delafossite CuGaO2 [R-3m], +2.25% shear strain between [1-100] and [0001] / SOGGA11 / effective mass of electrons 0.51 m₀
monoclinic CoPd₂IrGe₈ [C2, #5], 6 GPa / r²SCAN / calculated energy band gap 0.00 eV
monoclinic Li₂NiBr₅ [Cm, #8], +1.6% isotropic strain within the (010) plane / HSE12 / maximum site-projected spin moment 1.156 Bohr magnetons
monoclinic Ti₂TaMoSe₈ [Cm, #8] / HSE06 (remark: doubtful: it includes the strain energy of another functional's geometry) / heat of formation -0.95 eV atom⁻¹
monoclinic Pt₈AgAu [P2/m, #10] / PBEsol+SOC / DOS near EF (about ±0.2 eV) 1.248 states/eV per atom
tetragonal FePt₅ [P4/mmm, #123] / r²SCAN / DOS near EF (about ±0.2 eV) 1.060 states/eV per atom / spin polarisation near the Fermi level -29.65 % / maximum site-projected spin moment 3.317 Bohr magnetons
Ga4TeSeS2, sheet, +0.75% uniaxial strain along a shortest lattice vector / PBEsol / resulting in-plane strain in the transverse direction -0.186 %
triclinic AgCd₂AlSe₄ [P1, #1], ordered P1 structure with 54% unlike-atom pairs / PET-OMat-S (machine-learned potential) / heat of formation -0.57 eV atom⁻¹
monoclinic CaPdGa [P2₁/c, #14] / HSE12s / DOS near EF (about ±0.4 eV) 0.324 states/eV per atom
tetragonal AlZnSbO [P4/nmm, #129] / r²SCAN / heat of formation -0.99 eV atom⁻¹
triclinic C₁₂H₁₂Cl₄AgN₂ [P1̄, #2] / HSE06+D3(BJ) (remark: doubtful: a missing or small moment may come from starting with too little spin, or none) / calculated energy band gap 0.00 eV
tetragonal Nb₃MoRu₂ [P4/mmm, #123], under uniaxial strain of +1.5% in the [001] direction, other dimensions fixed / MS0 / E(ε) − E(0) 3.827 meV per atom / longitudinal stress in uniaxial tension (+) or compression (−) 5.717 GPa
monoclinic Ca₄Sn₂S₃O₅ [Pm, #6], +0.5% isotropic strain within the (001) plane / PBEsol / E(ε) − E(0) 0.303 meV per atom / avg. in-plane stress (+ = tension) 0.723 GPa
ZrRuCoIn [F-43m] / RPA@r²SCAN (remark: doubtful: it includes the strain energy of another functional's geometry) / heat of formation -0.38 eV atom⁻¹
AgTiPt6 [P4/mmm] / PET-MAD-S 1.6 (machine-learned potential) / bulk modulus B0 190 GPa
orthorhombic ordered InP₀.₅Sb₀.₅ [Pmc2₁, #26] / HSE06 / heat of formation -0.24 eV atom⁻¹